First-principles data

zinc blende GaN with Sc on 33.3% of the cation sites, stress-free, one quasi-random Ga32Sc16N48 cell
functional: HSE06 on r2SCAN+rVV10 geometries
remark: not checked against measurements
ΔEv relative to wurtzite (anion alignment): -0.12 eV
conduction-band offset relative to the wurtzite phase, aligned at the anions: -0.13 eV

scandium-doped bulk AlN in the graphite-like hexagonal phase (sheets held planar, 50% total doping on a cation basis, alternating doped and undoped sheets), relaxed lattice, Al24Sc24N48 simulation cell
functional: HSE06 on r2SCAN+rVV10 geometries
remark: not checked against measurements
ΔEv relative to wurtzite (anion alignment): 1.39 eV
conduction-band offset relative to the wurtzite phase, aligned at the anions: -0.15 eV

halite-type AlN with dysprosium replacing 16.7% of the host cations, no applied stress, one SQS realization with cell contents Al40Dy8N48
functional: HSE06 on r2SCAN+rVV10 geometries
remark: not checked against measurements; 4f levels left out
ΔEv relative to wurtzite (anion alignment): 0.92 eV
conduction-band offset relative to the wurtzite phase, aligned at the anions: -0.51 eV

zinc blende Al0.83Sc0.17N with In on 4.17% of the cation sites, stress-free, one quasi-random Al38Sc8In2N48 cell
functional: HSE06 on r2SCAN+rVV10 geometries
remark: not checked against measurements
ΔEv relative to wurtzite (anion alignment): -0.17 eV
conduction-band offset relative to the wurtzite phase, aligned at the anions: -0.79 eV

layered hexagonal phase of Al0.75Sc0.25N with a boron cation fraction of 2.08%, constrained to stay flat, no applied stress, one SQS realization with cell contents Al35Sc12BN48
functional: HSE06 on r2SCAN+rVV10 geometries
remark: not checked against measurements
ΔEv relative to wurtzite (anion alignment): 1.34 eV
conduction-band offset relative to the wurtzite phase, aligned at the anions: -0.37 eV

NaCl-type AlN with Ge on 12.5% of cation sites, compensated by 4.17% cation-site vacancies, no applied stress, one SQS realization with cell contents Al40Ge6N48
functional: HSE06 on r2SCAN+rVV10 geometries
remark: not checked against measurements
ΔEv relative to wurtzite (anion alignment): -0.57 eV
conduction-band offset relative to the wurtzite phase, aligned at the anions: -0.22 eV

halite-type AlN with scandium replacing 16.7% of the host cations, no applied stress, one SQS realization with cell contents Al40Sc8N48
functional: HSE06 on r2SCAN+rVV10 geometries
remark: not checked against measurements
ΔEv relative to wurtzite (anion alignment): 1.07 eV
conduction-band offset relative to the wurtzite phase, aligned at the anions: -0.64 eV

GaN, layered hexagonal, buckling suppressed by constraint, cation-site dopants Ca (12.5%) and Ti (12.5%), no applied stress, one SQS realization with cell contents Ga36Ca6Ti6N48
functional: HSE06 on r2SCAN+rVV10 geometries
remark: not checked against measurements
ΔEv relative to wurtzite (anion alignment): 0.14 eV
conduction-band offset relative to the wurtzite phase, aligned at the anions: 0.13 eV

AlN, layered hexagonal, buckling suppressed by constraint, cation-site dopants Mg (8.33%) and Ta (4.17%), no applied stress, one SQS realization with cell contents Al42Mg4Ta2N48
functional: HSE06 on r2SCAN+rVV10 geometries
remark: not checked against measurements
ΔEv relative to wurtzite (anion alignment): 0.97 eV
conduction-band offset relative to the wurtzite phase, aligned at the anions: -0.35 eV

cubic zinc-blende Ga0.75Sc0.25N with 8.33% of the cations substituted by La, no applied stress, one SQS realization with cell contents Ga32Sc12La4N48
functional: HSE06 on r2SCAN+rVV10 geometries
remark: not checked against measurements
ΔEv relative to wurtzite (anion alignment): -0.11 eV
conduction-band offset relative to the wurtzite phase, aligned at the anions: -0.20 eV

layered hexagonal phase of GaN with a dysprosium cation fraction of 33.3%, constrained to stay flat, no applied stress, one SQS realization with cell contents Ga32Dy16N48
functional: HSE06 on r2SCAN+rVV10 geometries
remark: not checked against measurements; 4f levels left out
ΔEv relative to wurtzite (anion alignment): 0.75 eV
conduction-band offset relative to the wurtzite phase, aligned at the anions: -0.10 eV

halite-type AlN with yttrium replacing 25% of the host cations, no applied stress, one SQS realization with cell contents Al36Y12N48
functional: HSE06 on r2SCAN+rVV10 geometries
remark: not checked against measurements
ΔEv relative to wurtzite (anion alignment): 0.60 eV
conduction-band offset relative to the wurtzite phase, aligned at the anions: -0.36 eV